Crystal  Symmetry  Case  Method  Remark  Result
PtHfSSe$_3$  #156  pressure: 6 GPa  r2SCAN+D3(BJ)  -  lattice parameter a 3.632 Å; unit-cell parameter c 10.66 Å; D$_{calc}$ 8.758 g cm⁻³; ⟨d$_{NN}$⟩ 2.517 Å; shortest Se–neighbor distance in the first coordination shell 2.475 Å; longest Se bond length in the first coordination shell 2.639 Å
WTi$_3$  #38  -  SCAN  -  density of states within about 0.2 eV of the Fermi energy 1.454 states/eV per atom; ⟨v$_F$⟩ 2.533 10⁵ m/s
ordered SnS$_{0.25}$Se$_{0.25}$Te$_{0.5}$  #166  pressure: 6 GPa  mBJ  -  calculated energy gap 0.0 eV
Bi$_3$Pt$_2$Fe$_2$Zr$_4$Sb  #5  -  DFT-HSE06  -  calculated energy gap 1.4 eV
Cu$_2$SrO$_2$  #141  biaxially strained by +1% in the (001) plane  PET-OMAD-S (machine-learned potential)  -  atomic volume 14 A^3/atom
Y$_4$Te$_3$Se$_3$S  #5  -  DFT-HSE06  doubtful: it includes the strain energy of another functional's geometry  mixing energy relative to Y$_4$Te$_3$S$_4$ and Y$_4$Te$_3$Se$_4$ in the C2/m structure 6.372 meV/atom
AlNi$_4$Ta$_2$Ge$_5$  #139  -  DFT-r2SCAN  doubtful: the cell and its end members may not have kept one structure  mixing energy relative to TaNi$_2$Al$_3$ and TaNi$_2$Ge$_3$ in the P4/mmm structure -15.89 meV/atom
RhPdNb$_6$  #200  -  DFT (LDA)  -  density of states within about 0.4 eV of the Fermi energy 0.973 states/eV per atom; mixing energy relative to Nb$_3$Rh and Nb$_3$Pd in the Pm$\bar{3}$n structure -0.712 meV/atom